Simulation summary

Q: What does r²SCAN give for VCu3Se2S2 [Cmm2]?
A: The electron effective mass is 2.10 m_e.

Q: What does r2SCAN+rVV10 give for Pb2BaS3 [Immm]?
A: The mean Bader charge (Ba) is 1.45 e, the mean Bader charge (Pb) is 1.04 e and the mean Bader charge (S) is -1.18 e.

Task: estimate the r2SCAN+rVV10 shifted to the HSE06 gap result for CuGd2CsTeS3 [Cmcm].
Answer: refractive index at long wavelengths 2.48, electronic permittivity 6.14, refractive index at 589 nm 2.68, birefringence at long wavelengths 0.127, birefringence at 589 nm 0.200 and onset of direct absorption at 1 per μm 2.75 eV

Q: What does r2SCAN+rVV10 give for GeSi2Se6 [C2/c]?
A: The electrons per atom (filled shells, Ge 4s) is 1.3, the band centre from the valence band top (filled shells, Ge 4s) is -9.58 eV, the electrons per atom (filled shells, Ge 4p) is 2.2, the electrons per atom (filled shells, Si 3p) is 2.3, the electrons per atom (filled shells, Se 4p) is 4.4 and the band centre from the valence band top (filled shells, Se 4p) is -2.50 eV.

Task: estimate the r²SCAN result for InAu2Sb [Pm].
Answer: states at the Fermi level 0.39 per eV per atom

Q: What does r²SCAN give for Sn3PtLa4 [Pmm2]?
A: The volume is 31 Å³/atom.

Q: What does r²SCAN give for Rh5NiMn2 [Pbam]?
A: The magnetic moment is 0.0 μB/atom.

Q: What does r²SCAN give for AuPdV3 [I4mm]?
A: The mean Bader basin volume (V) is 12.0 Å³, the mean Bader basin volume (Pd) is 17.2 Å³ and the mean Bader basin volume (Au) is 19.6 Å³.

Q: What does r²SCAN give for V3TiC [Pnma]?
A: The mean Bader charge (Ti) is 1.14 e, the mean Bader charge (V) is 0.26 e and the mean Bader charge (C) is -1.94 e.

Task: estimate the r²SCAN result for ZnAu2Ag [P4/mmm].
Answer: nearest neighbours (Au–Zn) 2.70 Å and nearest neighbours (Ag–Au) 2.92 Å

Q: What does r²SCAN give for Nb5V2Mo4 [C2/m]?
A: The elastic constant (C44) is 42.5 GPa, the elastic constant (C55) is 47.9 GPa, the elastic constant (C66) is 31.2 GPa, the elastic constant (C15) is -26.0 GPa, the elastic constant (C25) is -3.7 GPa and the elastic constant (C35) is 12.2 GPa.

Task: estimate the r²SCAN result for BiAu8Sr2 [C2/m].
Answer: unscreened plasma energy of free electrons 4.15 eV, least unscreened plasma energy over polarisations 3.71 eV, lowest plasmon 9.47 eV, plasmonic quality −ε1/ε2 at 633 nm 0.54, sunlight absorbed by an opaque piece 35 % and daylight through a 10 nm film 29 %